Computed values

a-SiO$_2$ (4.1 OH/nm²), butylamine adsorbed, lateral cell area: 1.45 nm² by HSE06-D3(BJ)//r²SCAN+rVV10 (remark: not checked against measurements; one patch of a glass that a learned potential made; the slab has a lower form) -> adsorption energy of the intact molecule, negative when bound -1.35 eV